Simulation summary

When CO on monoclinic HfO2(001) after fluorination to 7.6 bridging F per square nanometre (not dissociated, surface concentration 0.95E14 cm-2) is calculated with r²SCAN+rVV10 (remark: one of several forms of this termination; the surface is metastable, as it has a lower form), the shortest adsorbate–surface C–Hf distance is 2.51 Å and the largest change in C-O bond length on adsorption is -0.006 Å.
When CH2(ads) on HfN(100) with Hf/N termination is calculated with rev-vdW-DF2 (remark: the program warned about an electronic state), the shortest C-Hf distance (adsorbate C, surface Hf) is 2.30 Å and the intra-adsorbate C–H bond length is 1.11 Å.